crystal & symmetry & functional & calculated bandgap [eV] \\
\hline
CaHPO3·H2O & No. 14 & hybrid DFT (HSE06) & 8.11 \\